First-principles data

- cubic strontium fluoride [Fm-3m, #225], (111) face, 16.6-Å-thick slab: HSE06@PBE valence band maximum below the vacuum level 9.50 eV; vs lab value: SrF2 (Fm-3m): ionisation energy 10.96 eV (printed as work function, Fermi energy plus half the gap)
- wurtzite cadmium sulphide [P6_3mc, #186], (11-20) face, 8.3-Å-thick slab: BLYP calculated E_g 1.85 eV; vs lab value: bulk CdS (P63mc): band gap 2.4 eV (295 K)
- Na3ClI2 [P-3m1, #164], (11-20) face, 8.8-Å-thick slab: BLYP electron affinity χ 1.83 eV
- eta2-AlCu [C2/m, #12], (100) face, 18.7-Å-thick slab: GGA-PBEsol calculated E_g 0.00 eV; vs lab value: bulk AlCu (C2/m): band gap 0 eV (metallic, no gap)
- CaRbF3 [Pm-3m]: GGA-PBE isotropic Poisson ratio (VRH) 0.266, v_L (polycrystal) 4.996 km/s, transverse wave speed c_T in a polycrystalline solid 2.821 km/s, elastic-constant Debye temperature T_D 354.0 K; vs lab value: Poisson's ratio 0.27 (cubic perovskite, 298 K, Hill average of measured single-crystal elastic constants, ultrasonic pulse), longitudinal speed of sound 5.028 km/s (cubic perovskite, 298 K, isotropic Hill average of measured single-crystal elastic constants, ultrasonic pulse), transverse speed of sound 2.821 km/s (perovskite, 298 K, Hill average of measured single-crystal constants, ultrasonic pulse), Debye temperature 358.7 K (cubic perovskite, 298 K, from elastic constants, from Hill-average sound velocities, ultrasonic pulse)
- orthorhombic CaCl2 [Pnnm], S substituting for Cl, 6.25% S: GGA-PBEsol calculated largest spacing between adjacent energy levels near the Fermi level 3.805 eV, calculated ε(lowest unoccupied) − ε(highest occupied) 0.819 eV; vs lab value: undoped CaCl2 (Pnnm): band gap 10.5 eV (single crystal, XPS and quantum yield)
- ruthenium, (10-10) face, 9.3-Å-thick slab: LDA (VWN) DOS within ~0.2 eV of E_F 1.275 states/eV per atom
- BaSrHfTiO6 [Pmmm]: LDA (VWN) calculated E_g 2.26 eV
- L12 HfRh3, (111) face, 4.5-Å-thick slab: GGA-PBE vacuum work function 4.54 eV
- tetragonal zirconium dioxide, (101) face, 11.8-Å-thick slab: SevenNet-0+D3(BJ) (machine-learned potential) specific surface energy 1.29 J m⁻²; vs lab value: ZrO2 (tetragonal, P42/nmc): mean surface energy 0.9 J/m² (nanostructure, surface enthalpy, nanocrystalline samples, area from XRD crystallite size, oxide melt solution calorimetry)
- ordered In0.4Ga0.2Al0.4As [Cm, #8]: SCAN calculated E_g 0.92 eV
- LaTeF [P4/nmm, #129], (100) face, 10.6-Å-thick slab: PBE+D3(BJ) electron affinity χ 2.97 eV
- ordered Mg0.5Zn0.5F2 [P-42_1m, #113], zinc-site antimony, 1 out of 4: MS2 net magnetic moment of the simulation cell (spin only) 1 Bohr magnetons, largest single-site spin moment (m_max) 0.330 Bohr magnetons
- Ge11Si [P3m1], neutral Ge vacancy (site 4 of 11), 36-atom cell, Ge-rich: PET-OMat-S (machine-learned potential) formation energy 2.37 eV
- magnesium acetylide [I4/mmm, #139], (001) face, 11.3-Å-thick slab: GGA-PBE mean nearest-neighbor separation 1.572 Å, separation of the film's two opposite outermost atomic planes 9.725 Å, minimum interatomic distance 1.259 Å
- Pt5ZnP [P4/mmm, #123]: GGA-PBE (remark: doubtful) DOS within ~0.4 eV of E_F 0.407 states/eV per atom
- alpha-aluminum oxide, (10-11) face, 9.9-Å-thick slab: r²SCAN+D3(BJ) calculated E_g 4.52 eV; vs lab value: bulk Al2O3 (sapphire, R-3c): band gap 9.0 eV (300 K)
- ordered In0.5Ga0.25Al0.25N [P2_1, #4], gallium-site iron, 1 out of 4: r²SCAN+rVV10 (remark: doubtful: it includes the strain energy of another functional's geometry) ΔE_sub 1.49 eV
- SnSi4C3Ge2 [P3m1, #156], neutral germanium-on-carbon antisite (site 2 of 3), 30-atom supercell, referenced to the pure elements: PET-OMat-S (machine-learned potential) formation energy -0.37 eV
- Ca3Cu2O4Cl2 [I4/mmm]: r²SCAN DOS within ~0.4 eV of E_F 0.135 states/eV per atom
- La2Ni2In [P4/mbm], (100) surface, 3.8 Å film: DFT-LDA DOS within ~0.2 eV of E_F 0.763 states/eV per atom
- ordered Ge0.25Si0.75 [P3m1, #156], (11-20) face, H-terminated 11.7 Å slab: GGA-PBEsol (remark: doubtful: it includes the strain energy of another functional's geometry) E_surf with the bulk solid and H2 molecules as reference states 0.217 J m⁻²
- ordered Hg0.5Zn0.5Se0.5Te0.5 [P3m1, #156], (11-20) face, 6.5-Å-thick slab: SevenNet-l3i5 (machine-learned potential) specific surface energy 0.15 J m⁻²
- orthorhombic silver indium sulfide: MACE-MPA-0 (machine-learned potential) ΔE_f -0.44 eV atom⁻¹
- O3-NaCoO2 [R-3m], neutral Na vacancy, 28-atom cell: GGA-PBE mean outward relaxation of the nearest neighbours around the defect 0.035 Å, largest displacement of a host atom 0.103 Å
- Si3H, silicon-site antimony (site 2 of 3) in a sheet, 1 out of 24: GGA-PBE (remark: doubtful) net magnetic moment of the simulation cell (spin only) 0.330 Bohr magnetons, largest single-site spin moment (m_max) 0.008 Bohr magnetons
- ordered Sn0.125Ge0.75Si0.125 [P3m1, #156], neutral tin monovacancy, 32-atom supercell, referenced to the pure elements: r²SCAN formation energy 2.12 eV
- ZrPtSi2 [Pmn21]: GGA-PBE DOS within ~0.2 eV of E_F 0.276 states/eV per atom
- HfSTe [P3m1, #156]: rev-vdW-DF2 DOS within ~0.2 eV of E_F 0.165 states/eV per atom
- ZnAl2 [Immm, #71], (001) face, 4.2-Å-thick slab: PBE+D3 vacuum work function 4.29 eV
- PtNiSi [I-4m2, #119], (100) face, 5.8-Å-thick slab: GGA-PBEsol vacuum work function 4.95 eV
- O3-type NaCrS2 [R-3m]: r²SCAN largest single-site spin moment (m_max) 2.818 Bohr magnetons; vs lab value: ordered moment 2.48 μB (for Cr, powder neutron diffraction)